First-principles data

Q: What does HSEsol give for a calcium dichloride(110) slab (Fm-3m) (7.0-Å-thick slab)?
A: The CBM depth below vacuum is 1.4 eV.

Task: estimate the PBE result for the (11-20) surface of In2GaSbAs2 (P3m1) (6.6 Å film).
Answer: CBM depth below vacuum 4.4 eV